Computed values

We ran r²SCAN+rVV10 on Na2ZnSiO4 (#7) (remark: without LO-TO splitting) and found that its top zone-centre optical mode is 963 cm^-1. We ran r²SCAN+rVV10 on the cesium strontium iodide CsSrI3 (#63) and found that its calculated density is 4.28 g/cm^3, its energy above the lowest-energy combination of other phases is -2 meV per atom and its atomisation energy per atom is 3.31 eV/atom. Experiment gives CsSrI3 (Cmcm) a density of 4.25 g/cm³ (single crystal, Eu-doped). When the Y-Pd-Au-Al compound YPd4AuAl2 (#139) is calculated with DFT-r2SCAN, the net spin moment is 0.00 μB per atom. When the zirconium aluminum nitride Zr3AlN (#63) is calculated with DFT-r2SCAN, the E_form is -1.09 eV/atom.